Computed values

Task: estimate the r2SCAN result for Sc2Pd3Sn2 in R3m, rhombohedral.
Answer: DOS within ~0.4 eV of EF 0.566 states/eV per atom

Task: estimate the HSE06 result for Ba3Hf3As2P4 in P-1, triclinic.
Answer: volume 25.2 Å^3/atom

Q: What does PBEsol give for Ca2Au2AsSb in P3m1, trigonal (remark: without LO-TO splitting)?
A: The top zone-centre optical mode is 214 cm⁻¹.

Task: estimate the vdW-DF-cx result for the (11-20) facet of AlBN2 in R3m, rhombohedral (d_slab = 4.3 Å).
Answer: electron affinity 3.88 eV

Q: What does r2SCAN give for the V_Zr^0 defect (site 1 of 2) in Zr8ZnN4 in P-1, triclinic (26-atom simulation cell, with respect to the elemental phases)?
A: The defect formation enthalpy ΔHf is 3.30 eV.

Task: estimate the LDA result for a neutral Au vacancy in AuAg5In2 in Pbam (32-atom cell).
Answer: DOS within ~0.4 eV of EF 0.304 states/eV per atom

Q: What does r2SCAN give for the (100) surface of Zr2PtSi2Ge in Pmn21 (8.1 Å film)?
A: The surface energy σ is 1.59 J m-2.

Task: estimate the HSE06 result for the Ru_Co defect in CoPtNi2Al2 in P4mm, tetragonal (1/4 substitution) (remark: doubtful: it includes the strain energy of another functional's geometry).
Answer: substitution energy E_sub 0.41 eV